Simulation summary

Ta3N5 in non-crystalline form, reaction Ta-N + HBr → Ta-Br + H-N of one molecule with one Ta-N bond, for one 2.18 Å Ta–N linkage taken as typical, its attacked Ta starting with 6 bonds to N and its outgoing N with 3 to Ta at 92° and 95° to the linkage, once the molecule has reacted; r2SCAN+rVV10 (remark: a learned potential made the glass; other bonds change too; the molecule falls apart with no barrier; the attacked bond doesn't fully break); distance from the attacked Ta to the leaving N: 2.25 Å; distance from the attacked Ta to the molecule's Br: 3.25 Å; distance from the molecule's Br to the transferred H: 2.47 Å; distance from the leaving N to the transferred H: 1.02 Å